DFT results

We ran r2SCAN on hydrogen interstitial close to the amorphous HfO₂/amorphous In₂O₃ interface (distance to interface 2 = 6.8 Å, in a-In₂O₃, CN(O) = 1 at q = +1, CN(In) = 2 at q = -1) (remark: one site in one model; shallow levels aren't counted) and found that its only stable charge state within the gap of amorphous In₂O₃ is 1 e.